Simulation summary

[HISS] Ag2HgSnSe4 (space group I-42m): computed minimum direct band gap = 0.837 eV, direction-averaged hole mass mh (harmonic mean) = 0.218 m₀
[WC] CaMgS2 (space group R-3m): computed minimum direct band gap = 3.441 eV
[GGA-PBEsol] Ge2C3 (space group C2/m), in the Si2C3 lattice: computed minimum direct band gap = 0.508 eV
[HSE] CaZn5S4Te2 (space group P3m1): computed minimum direct band gap = 1.068 eV
[r²SCAN] RbNa2LaI6 (space group R3): computed minimum direct band gap = 3.551 eV
[GGA-PBEsol] Cd4Zn2Se2Te3S (space group P1), under biaxial strain of +1% in the (100) plane: computed minimum direct band gap = 0.685 eV
[MVS] In3GaTe2Se2 (space group R3m), under +0.75% shear between [1-100] and [11-20]: computed minimum direct band gap = 0.890 eV
[GW (G0W0@r2SCAN)] Li3BrICl (space group Cc): computed minimum direct band gap = 7.015 eV
[HSE] ScAlN2 (space group Pmc21): computed minimum direct band gap = 3.380 eV
[HSE] yttrium orthoaluminate perovskite, under uniaxial strain of +2.4% in the [100] direction, other dimensions fixed: computed minimum direct band gap = 7.355 eV
[HSE] AgInAt4 (space group I-4), -1.6% biaxial strain in the (001) plane: computed minimum direct band gap = 2.092 eV
[HSE] Mg3Cd4S5Se2 (space group R3m): computed minimum direct band gap = 2.576 eV